DFT results

We ran HSE06 on Ti on Hf's site next to interstitial O in HfO2 (space group Pca21) (in its lowest form at each charge) (remark: it may have changed its form; not checked against measurements) and found that its strain-induced shift in formation energy under +2% in-plane biaxial strain on (001), q = -2, E<sub>F</sub> = E<sub>VBM</sub> is -156 meV. When P on Si's site next to a vacancy of C in 4H-SiC (space group P63mc) (in its lowest form at each charge) is calculated with HSE06 (remark: a charge isn't stable at this strain; not checked against measurements), the E<sub>form</sub>(ε<sub>biax</sub> = +2%) − E<sub>form</sub>(ε<sub>biax</sub> = 0), (001) plane, q = 0 is 409 meV. We ran HSE06 on the F<sub>O</sub>-Mg<sub>Al</sub> complex in alpha-aluminum(III) oxide (ground-state configuration in each charge state) (remark: the pair may not be bound; a charge isn't stable at this strain; not checked against measurements) and found that its strain-induced shift in formation energy under +2% in-plane biaxial strain on (001), q = -2, E<sub>F</sub> = E<sub>VBM</sub> is -1102 meV. We ran HSE06 on Hf on In's site next to interstitial O in InGaZnO4 (space group P2/m) (with its cations ordered, in its lowest form at each charge) (remark: the supercell may bias an open shell's anisotropy; it may have changed its form; not checked against measurements) and found that its strain-induced shift in formation energy under +2% in-plane biaxial strain on (001), q = +2, E<sub>F</sub> = E<sub>VBM</sub> is 242 meV. We ran HSE06 on the C<sub>O</sub>-H<sub>i</sub> complex in α-quartz silicon(IV) oxide (space group P3<sub>2</sub>21, trigonal) (ground-state configuration in each charge state) (remark: it may have changed its form; not checked against measurements) and found that its strain-induced shift in formation energy under +2% in-plane biaxial strain on (001), q = +1, E<sub>F</sub> = E<sub>VBM</sub> is -2 meV.